| Crystal | System | Method | Remark | lg of the substrate-to-substrate uptake rate ratio, Mo(110) divided by Si₃N₄, T = 150 °C | lg of the substrate-to-substrate uptake rate ratio, Mo(110) divided by Si₃N₄, T = 250 °C | lg of the substrate-to-substrate uptake rate ratio, Mo(110) divided by Si₃N₄, T = 350 °C |
|---|---|---|---|---|---|---|
| uncovered Mo(110) vs. NH₂/NH-terminated amorphous Si₃N₄ (4.3 and 4.3 per nm² respectively) | initial uptake of bis(tert-butylimido)bis(dimethylamido)molybdenum after the inhibitor 3-hexyne (100 Pa; a layer with a one-molecule gap in each cell wherever it stays), 10 Pa precursor partial pressure | transition-state theory on optB88-vdW//r2SCAN+rVV10 (no better than guessing on published processes) | r2SCAN+rVV10 missed its lab check on sticking probabilities; first steps on ideal surfaces, not a film's selectivity; one patch of a glass that a learned potential made; the slab has a lower form; this approach missed its lab check on selectivity; uptake on Mo(110) is rough | -32.2 | -26.5 | -22.6 |